First-principles data

amorphous InGaZnO4, O atom (bonded to 2 In and 1 Ga; to 1 In and 2 Ga without the defect; 1.87 Å from the defect) at an O vacancy (charge +2; the missing O was bonded to 3 In and 1 Ga; nearest metals In at 2.2 Å, Ga at 2.2 Å, In at 2.4 Å, In at 2.9 Å and Zn at 3.5 Å) by DFT-r2SCAN (remark: such values missed their lab check; a learned potential made the glass) → ¹⁷O QCC (C_Q) 4.51 MHz, quadrupole asymmetry parameter η 0.18